Calculated properties

A nanosheet of monoclinic In₃Ga₃SeTe₅ [Cm, #8] (number of layers: 1) was studied in HISS (remark: doubtful), where its ionization potential (IP) equals 5.74 eV.